amorphous Si3N4 with 4.3 NH2 and 4.3 NH per nm², reaction N-H* + Ru(EtCp)(NC4H4) → N-Ru(NC4H4)* + EtCpH (Ru(EtCp)(NC4H4) = (ethylcyclopentadienyl)(pyrrolyl)ruthenium), 1.16 nm² cell
functional: r2SCAN+rVV10
remark: a structure isn't fully relaxed; its edge-sharing tetrahedra may be unusually reactive; one patch of a glass that a learned potential made; the slab has a lower form
length of the new Ru-N bond in the product: 1.99 Å

NH2/NH3-terminated AlN(0001), with NH2 on 3/4 and NH3 on 1/4 of the topmost Al atoms, reaction N-H* + Ru(EtCp)(NC4H4) → N-Ru(EtCp)* + pyrrole (Ru(EtCp)(NC4H4) = (ethylcyclopentadienyl)(pyrrolyl)ruthenium), 1.00 nm² periodic slab model
functional: r2SCAN+rVV10
remark: other bonds change too; the polar slab has an unscreened field
length of the new Ru-N bond in the product: 1.88 Å